Computed values

[r2SCAN+D3(BJ)] C6H6O4 in P21, at 2 GPa: CBM effective mass = 1.97 m_0
[DFT-r2SCAN] Mg3Nb2O8 in C2/m, -1% uniaxial strain along [100]: median photon energy hν for optical transitions = 8.731 eV, elastic strain energy = 0.610 meV/atom, uniaxial stress (tension positive) = -1.539 GPa
[rVV10] C16H8F4I2N2O2 in P-1: CBM effective mass = 1.58 m_0
[rev-vdW-DF2] Sn3ZrS3Se5 in Cm: calculated E_gap = 0.00 eV
[DFT-PBEsol] Sr2Cu2MgO2Se2 in I4/mmm, at 8 GPa: directionally averaged hole effective mass (harmonic mean) = 0.494 m_0
[evGW0@r2SCAN] O3ScY in Pnma, -3% uniaxial strain along [001], other dimensions held: calculated minimum direct band gap = 7.359 eV, median photon energy hν for optical transitions = 11.47 eV
[DFT-HSE06] FeLu4Zn3 in P4/mmm: ΔHf = -0.15 eV per atom
[DFT-HSE06] SiTa2 in I4/mcm, +0.8% uniaxial strain along [110]: density of states N(E) averaged over approximately EF ± 0.2 eV = 0.386 states/eV per atom